Q: What does optB88-vdW give for KCdSbI5Br (space group P1)?
A: The hole mass (harmonic mean over directions) is 1.371 m_e.

Task: estimate the optB88-vdW result for RbKAuAs (space group P21/m) (-2.25% biaxial strain in the (010) plane).
Answer: computed band gap 0.97 eV

Q: What does SevenNet-l3i5 (machine-learned potential) give for PtIrAl2 (space group I-4m2)?
A: The volume is 14.4 Å³/atom.

Q: What does PBEsol give for Pd3Ni3Ge2Si (space group P-62m)?
A: The lowest optical phonon at the zone centre (negative if imaginary) is 103.2 cm⁻¹, the resistivity from phonons at 300 K (in the basal plane) is 17.72 μΩ cm, the resistivity from phonons at 300 K (along c) is 15.83 μΩ cm, the electron-phonon coupling constant λ is 0.215 and the electrons' mean free path at 300 K is 11.91 nm.

Task: estimate the LDA result for ordered CuAlSe0.5S1.5 (space group C2) (+1% uniaxial strain along [010]).
Answer: volume 18.4 Å³/atom

Q: What does PET-MAD-S 1.6 (machine-learned potential) give for VTi3C4 (space group I4/mmm)?
A: The formation energy is -0.93 eV/atom.

Q: What does TM give for BaMgAsBr (space group P4/nmm)?
A: The formation energy is -1.43 eV/atom.

Task: estimate the MACE-MPA-0 (machine-learned potential) result for Ru5Cu (space group P-6m2).
Answer: shear modulus (Hill average) 146.9 GPa, Young's modulus (Hill average) 374.8 GPa, elastic constant C11 529.8 GPa, elastic constant C12 175.3 GPa, elastic constant C13 161.1 GPa and elastic constant C33 458.9 GPa

Q: What does PBEsol give for Ga5Al2P4As3 (space group R3m)?
A: The computed band gap is 1.13 eV.

Q: What does HSE06 give for Rb2LiIrCl6 (space group I4/m)?
A: The lowest optical phonon at the zone centre (negative if imaginary) is 21.67 cm⁻¹.

Task: estimate the PET-OMAD-S+D3(BJ) (machine-learned potential) result for ordered Cs0.5K0.5NaTe (space group P4mm).
Answer: bulk modulus 19 GPa

Q: What does HSE06 give for Lu2Mg (space group P63/mmc)?
A: The formation energy is 0.00 eV/atom.